First-principles data

rhombohedral Hf3ZrC2N2(11-20) surface (space group R3m, no. 160), t_film = 4.8 Å | HSE06 | work function Φ 3.3 eV